Computed values

- non-crystalline (Ta2O5)0.409(TiO2)0.54(Sc2O3)0.051: r2SCAN+rVV10 (remark: a learned potential made the glass; this method failed its lab check; its conductivities tend to be low) Allen-Feldman thermal conductivity (600 K) 0.940 W/(m K)
- non-crystalline (In2O3)0.42(Ga2O3)0.261(WO3)0.319: r2SCAN+rVV10 (remark: a learned potential made the glass; this method failed its lab check; its conductivities tend to be low) Allen-Feldman thermal conductivity (600 K) 0.753 W/(m K)
- non-crystalline Ge44As6Te50 (at.%): r2SCAN+rVV10 (remark: a learned potential made the glass; this method failed its lab check; its conductivities tend to be low) Allen-Feldman thermal conductivity (600 K) 0.167 W/(m K)
- non-crystalline Ge19Sb49S32 (at.%): r2SCAN+rVV10 (remark: a learned potential made the glass; this method failed its lab check; its conductivities tend to be low) Allen-Feldman thermal conductivity (100 K) 0.146 W/(m K), Allen-Feldman thermal conductivity (150 K) 0.155 W/(m K), Allen-Feldman thermal conductivity (200 K) 0.159 W/(m K), Allen-Feldman thermal conductivity (250 K) 0.161 W/(m K), Allen-Feldman thermal conductivity (400 K) 0.163 W/(m K), Allen-Feldman thermal conductivity (500 K) 0.164 W/(m K)